Simulation summary

compound, symmetry, system, method, result
RbNbO(AsO4)Cl, P4/nmm, -, r2SCAN+rVV10, cell volume per atom 18.9 Å³ per atom
Li3Fe2CrO6, C2/m, -, r²SCAN, modulus of rigidity 80 GPa; Young's modulus of elasticity 201 GPa
TcFe4(102) surface, Fmmm, -, r²SCAN, specific surface energy 2.67 J/m²
V6IrSi, Pm-3, (110) surface, r²SCAN, work function φ 4.13 eV